First-principles data

Task: estimate the SevenNet-l3i5 (machine-learned potential) result for Ca₅Pt₂ in C2/c.
Answer: ΔE_f -0.71 eV atom⁻¹

Task: estimate the DFT (LDA) result for In₂Sb₂Te₅S in Cm.
Answer: ΔE_f -0.24 eV atom⁻¹

Q: What does SevenNet-l3i5 (machine-learned potential) give for Sc₄RhNi₂ in R3̄m?
A: The ΔE_f is -0.57 eV atom⁻¹.

Task: estimate the MACE-MPA-0 (machine-learned potential) result for Ba₂HfNbO₆ in Fm3̄m.
Answer: ΔE_f -3.19 eV atom⁻¹

Q: What does PET-OMat-S (machine-learned potential) give for NbWS2Te2 in Cm (remark: doubtful: it includes the strain energy of another functional's geometry)?
A: The ΔE_f is -0.60 eV atom⁻¹.

Task: estimate the DFT-PBEsol result for MgCdHg₂Se₄ in P1̄.
Answer: ΔE_f -0.49 eV atom⁻¹

Q: What does DFT-r2SCAN give for NbMoAs₃ in Cm?
A: The ΔE_f is -0.41 eV atom⁻¹.

Q: What does r2SCAN+rVV10 give for Bi₂PoSe₂ in R3m (remark: doubtful: it includes the strain energy of another functional's geometry)?
A: The ΔE_f is -0.36 eV atom⁻¹.

Task: estimate the DFT-PBEsol result for MgYAg in P6̄2m.
Answer: ΔE_f -0.29 eV atom⁻¹

Task: estimate the BEEF-vdW result for Hf₃Rh₂CuGaAl₂ in Amm2 (remark: doubtful: it includes the strain energy of another functional's geometry).
Answer: ΔE_f -0.68 eV atom⁻¹

Q: What does PET-OMat-S (machine-learned potential) give for BaAs in P-62m?
A: The ΔE_f is -1.04 eV atom⁻¹.

Q: What does mBEEF give for Ag₂RhBr₆ in P3̄1m (remark: doubtful: it includes the strain energy of another functional's geometry)?
A: The ΔE_f is -0.49 eV atom⁻¹.

Q: What does r2SCAN+SOC give for Ca₃La₂ in R3̄m (remark: doubtful: it includes the strain energy of another functional's geometry)?
A: The ΔE_f is 0.02 eV atom⁻¹.

Task: estimate the DFT-PBEsol result for Hf5TiNbN7 in R3m.
Answer: ΔE_f -1.78 eV atom⁻¹

Q: What does DFT-PBEsol give for ScPtGa in Pnma?
A: The ΔE_f is -1.09 eV atom⁻¹.

Q: What does r2SCAN+rVV10 give for Sc₂RuNi in Fm3̄m?
A: The ΔE_f is -0.59 eV atom⁻¹.

Task: estimate the N12 result for Ta₅CN₄ in P6̄m2.
Answer: ΔE_f -0.95 eV atom⁻¹

Q: What does DFT-HSE06 give for KInGe₂O₆ in C2/c?
A: The ΔE_f is -1.77 eV atom⁻¹.

Task: estimate the DFT-PBEsol result for NbTa₂NiAl₈ in Fmmm.
Answer: ΔE_f -0.22 eV atom⁻¹

Q: What does DFT (LDA) give for Mg₅Zn in P4/mmm (remark: doubtful: it includes the strain energy of another functional's geometry)?
A: The ΔE_f is -0.01 eV atom⁻¹.

Task: estimate the DFT-r2SCAN result for Cs₃VO₂S₂ in Imm2 (remark: doubtful: it relaxed to a cell whose proportions differ from the given one's by over 8%).
Answer: ΔE_f -1.88 eV atom⁻¹

Task: estimate the DFT-PBEsol result for Ba₂PtNi in R3m.
Answer: ΔE_f -0.39 eV atom⁻¹

Q: What does WC give for Ti₂Pt₁₂ZnGa in I4/mmm (remark: doubtful: it includes the strain energy of another functional's geometry)?
A: The ΔE_f is -0.69 eV atom⁻¹.

Task: estimate the optB86b-vdW result for Ba₂Mg₄AgAuSi₂ in Amm2 (remark: doubtful: it includes the strain energy of another functional's geometry).
Answer: ΔE_f -0.43 eV atom⁻¹